Simulation summary

LiNiMnO<sub>4</sub> (Imma), start: r²SCAN+U / spin-polarised G0W0@r²SCAN+U (with PBEsol+U's spin-orbit coupling added) / r²SCAN+U-based G₀W₀ fundamental gap including spin–orbit interaction 1.21 eV / energy separation between spin-up and spin-down CBMs from one-shot GW on r2SCAN+U with spin-orbit interaction 1.08 eV / energy of the lowest empty d state above the CBM (G0W0 on r2SCAN+U, with SOC) 0.00 eV